Calculated properties

crystal  system  method  remark  mean reaction energy (from zero up to this coverage) [eV]
F/4H-SiC(11-20) at 29.8 F per nm², starting from the bare surface  reaction HF(g) → F(surface) + 1/2 H2(g), 1.07 nm² cell  RPBE//r2SCAN+rVV10  r2SCAN+rVV10 missed its lab check on metals; a rebuilt layer, which a real surface needn't reach  -0.81